Simulation summary

- BaGa2Ge2 (I4/mmm): PBEsol with the coupling to phonons γ 4.97 mJ/(mol K²)
- HfBe5 (P6/mmm): DFT-r2SCAN calculated bandgap energy 0.00 eV
- ordered Sn0.5Ge0.5P2 (Pnma): r2SCANh calculated direct band gap 1.67 eV, crystal density 3.60 g/cc
- Cs2TiOF4 (P4mm): DFT-HSE06 calculated direct band gap 6.07 eV
- Sr4N2HCl (R-3m): r2SCAN+rVV10 crystal density 4.09 g/cc, decomposition energy (negative if stable) 2 meV per atom, atomisation energy per atom 3.91 eV per atom
- Na3TlGeO4 (P212121): DFT (LDA) magnetic moment per atom 0.00 μ_B/atom
- BiCuBr (R-3m): r2SCAN+rVV10 largest principal effective mass of holes 48.89 mₑ, separation ΔE between the top valence band and the next lower band at the hole band edge 0.00 eV, minimum energy separation to the next conduction band for states near the CBM 1.97 eV, minimum splitting between the top two valence bands near the VBM 0.00 eV, mean effective mass m* of the heavier charge carrier 0.42 mₑ
- Cs2TlInF6 (Fm-3m): DFT-HSE06 (remark: without LO-TO splitting) top zone-centre optical mode 491 cm⁻¹